DFT results

We ran HSE06@PBE on the cadmium telluride CdTe (P6₄22) (remark: doubtful: the step to a band edge, which was taken from another method's bands, may not hold here) and found that its calculated VBM–CBM gap is 0.83 eV. As measured, CdTe (phase not stated) has a band gap of 1.44 eV (298 K, one of two phases listed, phase not identified).
We ran PW91 on SrCaTi2O6 (Cmcm) (-1% biaxial strain in the (001) plane) and found that its hole effective mass m_h* harmonically averaged over directions is 1.598 mₑ.
When the niobium oxide Nb₂O₅ (I4/mmm) is calculated with r2SCAN, the enthalpy of formation is -2.72 eV per atom. Experimentally, Nb2O5 (phase not stated) has a formation enthalpy of -462.96 kcal/mol (298 K).
When the hafnium niobium molybdenum carbide Hf₂NbMo₂C₅ (I4/mmm) is calculated with PBE, the N(E) within ~0.2 eV of E_F is 0.396 states/eV per atom.